Computed values

Formula	Case	Theory	Remark	Bader charge of the reacting O atom at the transition state [e]	Bader charge of the reacting H atom at the transition state [e]	Bader charge of the reacting Al atom at the transition state [e]	Bader charge of the reacting C atom at the transition state [e]
methyl-functionalized amorphous SiO2 (model of SiOCH) with 2.8 Si-CH3/nm² and 1.4 OH/nm²	reaction O-H* + AlMe2(OiPr) → O-AlMe(OiPr)* + CH4 (AlMe2(OiPr) = isopropoxodimethylaluminium), surface cell area 1.45 nm²	r2SCAN+rVV10	one patch of a glass that a learned potential made; the slab may have a lower form	-1.57	0.54	2.48	-0.69